Simulation summary

Calculations on a zero-bias junction of FE HfO2(001) (Pca2_1) with Ti-terminated TiN(111) on both sides (8 cation planes thick, rock-salt TiN strained to fit the film, abrupt single-domain model, polarization counted from cubic fluorite, with 1/2 O removed for each outermost cation at its top interface, polarized toward the top interface) with r2SCAN+rVV10 (remark: not checked against measurements) yield a zero-field Pz of the mid-film structure (cubic fluorite reference) of 48.2 μC/cm2, an electric flux density at the center of the film of 46.6 μC/cm2, a perpendicular strain ε⊥ at the centre of the film, measured from bulk with the same in-plane lattice of 0.2 % and a mean out-of-plane polar cation–anion off-centring in the bulk material of 0.29 Å.